DFT results

crystal & symmetry & functional & remark & ΔE$_{f}$ [eV per atom] & measured \\
\hline
rhombohedral dirubidium oxide (Rb$_{2}$O) & R$\bar{3}$m, #166 & SevenNet-l3i5 (machine-learned potential) & - & -0.93 & Rb2O (Fm-3m): formation enthalpy -78.9 kcal/mol (marked doubtful in source) \\
trigonal In$_{6}$NP$_{4}$As & P3m1, #156 & DFT (LDA) & doubtful: it includes the strain energy of another functional's geometry & -0.10 & - \\
monoclinic aluminium sulphide (Al$_{2}$S$_{3}$) & Cc, #9 & hybrid DFT (HSE06) & - & -1.20 & Al2S3 (P61): formation enthalpy -724 kJ/mol (single crystal, 298 K) \\
Al2InGaPSb3 & Amm2 & AM05 & - & -0.08 & - \\
trigonal NiRu$_{3}$Mo$_{2}$ & P3m1, #156 & PET-OMat-S (machine-learned potential) & - & 0.09 & - \\
cubic tricopper germanide (Cu$_{3}$Ge) & Pm$\bar{3}$m, #221 & r²SCAN+rVV10 & - & 0.02 & - \\
rhombohedral Sn$_{3}$Bi$_{2}$As$_{6}$ & R3m, #160 & SevenNet-l3i5 (machine-learned potential) & - & -0.03 & - \\
monoclinic Zn$_{3}$PCl$_{2}$I & Pm, #6 & DFT-PBEsol & - & -0.73 & - \\
LuInSe2 & R3m & DFT (r2SCAN) & - & -1.43 & - \\
cubic thallium vanadium sulfide (Tl$_{3}$VS$_{4}$) & I$\bar{4}$3m, #217 & DFT (r2SCAN) & - & -0.76 & - \\
rhombohedral boron monoselenide (BSe) & R$\bar{3}$m, #166 & RPA@r²SCAN & - & -0.29 & - \\
ZrTiS4 & Imma & SevenNet-0 (machine-learned potential) & - & -1.37 & - \\